Compound	Symmetry	Functional	Remark	Mean electron mass [electron masses]
Al$_{3}$GaHg$_{2}$Se$_{4}$Te$_{4}$	C2	GAM	-	0.15
AgCu$_{2}$Li$_{3}$P$_{2}$S$_{8}$	C2	r2SCAN	doubtful	1.20
Sc4Sb3AsO12	R3m	MS2	-	0.69
SSb$_{8}$Se$_{5}$Te$_{6}$	Cm	rev-vdW-DF2	doubtful: the gap is so narrow that the bands may be inverted	0.13